Computed values

Within HSE06 with spin–orbit coupling, the interface of In₀.₅Al₀.₁₂₅Ga₀.₃₇₅As with In₀.₄₃₇₅Al₀.₅₆₂₅As₀.₈₇₅Sb₀.₁₂₅ on InP(001) is found to have an electron barrier from In₀.₅Al₀.₁₂₅Ga₀.₃₇₅As into In₀.₄₃₇₅Al₀.₅₆₂₅As₀.₈₇₅Sb₀.₁₂₅ of 0.481 eV, a hole barrier from In₀.₅Al₀.₁₂₅Ga₀.₃₇₅As into In₀.₄₃₇₅Al₀.₅₆₂₅As₀.₈₇₅Sb₀.₁₂₅ of 0.0224 eV, a calculated Eg(In₀.₅Al₀.₁₂₅Ga₀.₃₇₅As) of 0.825 eV and a calculated Eg(In₀.₄₃₇₅Al₀.₅₆₂₅As₀.₈₇₅Sb₀.₁₂₅) of 1.33 eV.

Within r2SCAN+rVV10, Fm-3m Al(110) on Fddd Sc2Se3(001) (remark: this method failed a lab check: work of separation) is found to have a work of separation of 0.788 J/m².

a film of MgF₂ (100) [P4₂/mnm] on BaSi₂O₅ (100) [Pnma] was studied in r2SCAN+rVV10 with HSE06 band edges, where its hole barrier from MgF₂ into BaSi₂O₅ equals -4.42 eV and its electron barrier from BaSi₂O₅ into MgF₂ equals -1.47 eV.

Within r2SCAN+rVV10 with HSE06 band edges, TlErS₂ (0001) [R-3m] covered by Pt (110) [Fm-3m] (remark: this method failed a lab check: a barrier's change between two metals on one substrate; 4f levels left out) is found to have an electron injection barrier of 1.66 eV and a hole injection barrier of 0.153 eV.

a film of Sc₂O₂S (0001) [P6₃/mmc] on CrSBr (001) [Pmmn] was studied in r2SCAN+rVV10 with HSE06 band edges, where its hole barrier from Sc₂O₂S into CrSBr equals 0.979 eV and its electron barrier from CrSBr into Sc₂O₂S equals 2.49 eV.

Fddd RuGa2(001) on Fddd RuAl2(001) was studied in r2SCAN+rVV10 with HSE06 band edges, where its hole barrier from RuGa₂ into RuAl₂ equals 0.0776 eV and its electron barrier from RuAl₂ into RuGa₂ equals 0.0731 eV.

Within r2SCAN+rVV10 with HSE06 band edges, a film of BiOCl (001) [P4/nmm] on Cu₃NbSe₄ (100) [P-43m] is found to have a hole barrier from BiOCl into Cu₃NbSe₄ of -2.70 eV and an electron barrier from Cu₃NbSe₄ into BiOCl of -1.48 eV.

Li (100) [Im-3m] deposited on YP (100) [Fm-3m] was studied in r2SCAN+rVV10, where its work of separation equals 1.08 J/m², its shortest film–substrate distance equals 2.33 angstrom and its contact potential difference V_CPD equals -1.03 eV.

Within r2SCAN+rVV10, Pnnm NiSb2(101) on F-43m AlSb(100), fit 2 is found to have a shortest film–substrate distance of 2.36 angstrom and an interface dipole potential of 0.0353 eV.

ZnCl₂ (110) [Pna2₁] deposited on Cu₂CdSiS₄ (110) [Pmn2₁], lattice match 2 was studied in r2SCAN+rVV10, where its work of separation equals 0.470 J/m², its shortest film–substrate distance equals 2.29 angstrom and its interface dipole potential equals 0.838 eV.

Within r2SCAN+rVV10, HoRh (100) [Pm-3m] deposited on GeO₂ (100) [P4₂/mnm] (remark: this method failed a lab check: work of separation) is found to have a work of separation of 3.93 J/m².

Within r2SCAN+rVV10, Fm-3m Pd(111) on Pm-3m HfIr3(111) is found to have a work of separation of 4.87 J/m², a shortest film–substrate distance of 2.71 angstrom and a contact potential difference V_CPD of 0.391 eV.

a film of Si₃N₄ (11-20) [P6₃/m] on TiO₂ (110) [P4₂/mnm] was studied in r2SCAN+rVV10 with HSE06 band edges, where its hole barrier from Si₃N₄ into TiO₂ equals -0.362 eV and its electron barrier from TiO₂ into Si₃N₄ equals 2.05 eV.

Within r2SCAN+rVV10, P42/mnm TiO2(100) on Pbam PbZrO3(011) is found to have a work of separation of 1.00 J/m², a shortest film–substrate distance of 1.75 angstrom and an interface dipole potential of 0.905 eV.

Fm-3m Al(100) on P63mc MgTe(10-10), fit 3 was studied in r2SCAN+rVV10, where its shortest film–substrate distance equals 2.76 angstrom and its interface dipole potential equals -0.436 eV.

Within r2SCAN meta-GGA, Ti₉Re₇Ni₂ intermetallic (Cmmm) is found to have a total magnetic moment per atom of 0.0 μ_B/atom.

P63/mmc Zr2InN(0001) on Pm-3m KTaO3(100) was studied in r2SCAN+rVV10 (remark: this method failed a lab check: work of separation), where its work of separation equals 0.910 J/m².

Si (001) contacted by Y₅Ge₃ was studied in r2SCAN with HSE06 band edges, where its electron injection barrier equals 0.0582 eV and its hole injection barrier equals 1.06 eV.

Fd-3m LuRh2(100) on Fm-3m CaO(100) was studied in r2SCAN+rVV10, where its shortest film–substrate distance equals 2.14 angstrom and its interface dipole potential equals 1.90 eV.

Within r2SCAN+rVV10, Pm-3m LaCd(111) on P63mc AlN(11-20) is found to have a shortest film–substrate distance of 2.21 angstrom and an interface dipole potential of -1.42 eV.

Within r2SCAN+rVV10 with HSE06 band edges, Fm-3m SrSe(100) on I-4m2 KGa3(112) is found to have a hole barrier from SrSe into KGa₃ of -1.41 eV and an electron barrier from KGa₃ into SrSe of 1.01 eV.

Si₃Ge (210) [P-4m2] [diamond structure (310)] deposited on SrS (100) [Fm-3m] was studied in r2SCAN+rVV10, where its work of separation equals 0.587 J/m², its shortest film–substrate distance equals 2.29 angstrom and its interface dipole potential equals 1.72 eV.

Within r2SCAN+rVV10, P-43m Cu3TaTe4(110) on Fd-3m C(110) is found to have a shortest film–substrate distance of 1.99 angstrom.

Within r2SCAN meta-GGA, TiW (Pm-3m) is found to have a total magnetic moment per atom of 0.0 μ_B/atom.

V₂SiO₄ (Cmmm) was studied in r2SCAN meta-GGA, where its ΔHf equals -2.5 eV/atom.

Mn₃Fe₃Co₂Ni₄ intermetallic (P4/mmm) was studied in r2SCAN meta-GGA, where its Young modulus equals 214 GPa.

Within r2SCAN+rVV10, YN (100) [Fm-3m] deposited on Ho₂O₃ (100) [Ia-3] is found to have a work of separation of 0.672 J/m², a shortest film–substrate distance of 2.14 angstrom and an interface dipole potential of -0.465 eV.

Within r2SCAN with HSE06 band edges, AlSb (001) contacted by PtSi (remark: this method failed a lab check: a barrier's change between two contacts on one III–V crystal; this method failed a lab check: a barrier's change between two nitrides or other such compounds on Si or Ge) is found to have an electron injection barrier of 0.930 eV and a hole injection barrier of 0.641 eV.

ZnSe (110) [F-43m] deposited on CsICl₂ (01-12) [R-3m] was studied in r2SCAN+rVV10, where its work of separation equals 0.357 J/m², its shortest film–substrate distance equals 2.53 angstrom and its interface dipole potential equals 0.706 eV.

Ni (001)/ilmenite-type MgTiO₃ (10−14) was studied in r2SCAN+rVV10 with HSE06 band edges, where its electron injection barrier equals 1.21 eV.

Within r2SCAN+rVV10, bilayer NiC2N2S2 (remark: this method failed a lab check: normal stiffness) is found to have an interlayer normal stiffness of 48.6 GPa/nm.

Within HSE06 with spin–orbit coupling, the interface of In₀.₁₂₅Ga₀.₈₇₅As₀.₆₈₇₅P₀.₃₁₂₅ with In₀.₅Al₀.₃₁₂₅Ga₀.₁₈₇₅P on GaAs(001) is found to have an electron barrier from In₀.₁₂₅Ga₀.₈₇₅As₀.₆₈₇₅P₀.₃₁₂₅ into In₀.₅Al₀.₃₁₂₅Ga₀.₁₈₇₅P of 0.200 eV, a hole barrier from In₀.₁₂₅Ga₀.₈₇₅As₀.₆₈₇₅P₀.₃₁₂₅ into In₀.₅Al₀.₃₁₂₅Ga₀.₁₈₇₅P of 0.559 eV, a calculated Eg(In₀.₁₂₅Ga₀.₈₇₅As₀.₆₈₇₅P₀.₃₁₂₅) of 1.44 eV and a calculated Eg(In₀.₅Al₀.₃₁₂₅Ga₀.₁₈₇₅P) of 2.20 eV.